{"compound": "Sr2PdAg3In4", "space_group": "P-4m2", "method": "DFT (r2SCAN)", "mean Bader basin volume (Sr) [Å³]": 21.1, "mean Bader basin volume (Pd) [Å³]": 25.5, "mean Bader basin volume (Ag) [Å³]": 26.5, "mean Bader basin volume (In) [Å³]": 25.8}
{"compound": "Sc2MgGa3", "space_group": "Fmmm", "method": "DFT (r2SCAN)", "mean Bader basin volume (Sc) [Å³]": 13.1, "mean Bader basin volume (Mg) [Å³]": 6.6, "mean Bader basin volume (Ga) [Å³]": 26.0}
{"compound": "NaSn(CO3)(PO4)", "space_group": "P21/m", "method": "DFT (r2SCAN)", "mean Bader basin volume (Na) [Å³]": 10.0, "mean Bader basin volume (Sn) [Å³]": 10.0, "mean Bader basin volume (C) [Å³]": 3.4, "mean Bader basin volume (P) [Å³]": 2.7, "mean Bader basin volume (O) [Å³]": 16.8}
{"compound": "CsSO3F", "space_group": "P21/c", "method": "DFT (r2SCAN)", "mean Bader basin volume (Cs) [Å³]": 35.6, "mean Bader basin volume (S) [Å³]": 3.9, "mean Bader basin volume (O) [Å³]": 18.5, "mean Bader basin volume (F) [Å³]": 16.3}
{"compound": "YRhGa4Al", "space_group": "P4/mmm", "method": "DFT (r2SCAN)", "mean Bader basin volume (Y) [Å³]": 15.0, "mean Bader basin volume (Rh) [Å³]": 19.6, "mean Bader basin volume (Ga) [Å³]": 18.1, "mean Bader basin volume (Al) [Å³]": 18.5}
{"compound": "Fe3VSb2(PO4)6", "space_group": "P1", "method": "r2SCAN+U", "mean Bader basin volume (Fe) [Å³]": 7.7, "mean Bader basin volume (V) [Å³]": 8.0, "mean Bader basin volume (Sb) [Å³]": 20.3, "mean Bader basin volume (P) [Å³]": 2.8, "mean Bader basin volume (O) [Å³]": 15.7}
{"compound": "Ba2Mg4InGe3", "space_group": "P-4m2", "method": "DFT (r2SCAN)", "mean Bader basin volume (Ba) [Å³]": 28.8, "mean Bader basin volume (Mg) [Å³]": 8.0, "mean Bader basin volume (In) [Å³]": 37.9, "mean Bader basin volume (Ge) [Å³]": 43.3}
{"compound": "C14H10N2O4PtS4", "space_group": "P-1", "method": "r2SCAN+rVV10", "mean Bader basin volume (N) [Å³]": 12.8, "mean Bader basin volume (H) [Å³]": 4.8, "mean Bader basin volume (Pt) [Å³]": 21.5, "mean Bader basin volume (C) [Å³]": 9.1, "mean Bader basin volume (O) [Å³]": 17.3, "mean Bader basin volume (S) [Å³]": 25.6}
{"compound": "Ag3VF8", "space_group": "C222", "method": "DFT (r2SCAN)", "mean Bader basin volume (Ag) [Å³]": 21.3, "mean Bader basin volume (V) [Å³]": 6.0, "mean Bader basin volume (F) [Å³]": 15.2}
{"compound": "CsEuS2", "space_group": "P63/mmc", "method": "r2SCAN+rVV10", "mean Bader basin volume (Cs) [Å³]": 36.5, "mean Bader basin volume (Eu) [Å³]": 18.2, "mean Bader basin volume (S) [Å³]": 33.1}
{"compound": "Ba3PtAs", "space_group": "P21/c", "method": "r2SCAN+rVV10", "mean Bader basin volume (Ba) [Å³]": 31.2, "mean Bader basin volume (Pt) [Å³]": 40.0, "mean Bader basin volume (As) [Å³]": 43.4}
{"compound": "RbAg2PSeS3", "space_group": "Cm", "method": "DFT (r2SCAN)", "mean Bader basin volume (Rb) [Å³]": 25.2, "mean Bader basin volume (Ag) [Å³]": 23.1, "mean Bader basin volume (P) [Å³]": 11.6, "mean Bader basin volume (Se) [Å³]": 29.7, "mean Bader basin volume (S) [Å³]": 26.9}
{"compound": "Y2Ir4CuGe3", "space_group": "P-4m2", "method": "DFT (r2SCAN)", "mean Bader basin volume (Y) [Å³]": 14.9, "mean Bader basin volume (Ir) [Å³]": 22.3, "mean Bader basin volume (Cu) [Å³]": 12.6, "mean Bader basin volume (Ge) [Å³]": 14.4}
{"compound": "Cr2TiO4", "space_group": "I41/amd", "method": "r2SCAN+U", "mean Bader basin volume (Cr) [Å³]": 10.9, "mean Bader basin volume (Ti) [Å³]": 8.4, "mean Bader basin volume (O) [Å³]": 14.0}
{"compound": "Li2PmTbTe4", "space_group": "P2/m", "method": "r2SCAN+rVV10", "mean Bader basin volume (Li) [Å³]": 4.3, "mean Bader basin volume (Pm) [Å³]": 20.2, "mean Bader basin volume (Tb) [Å³]": 18.2, "mean Bader basin volume (Te) [Å³]": 46.4}
{"compound": "As2Te5", "space_group": "C2/m", "method": "r2SCAN+rVV10", "mean Bader basin volume (As) [Å³]": 22.9, "mean Bader basin volume (Te) [Å³]": 34.4}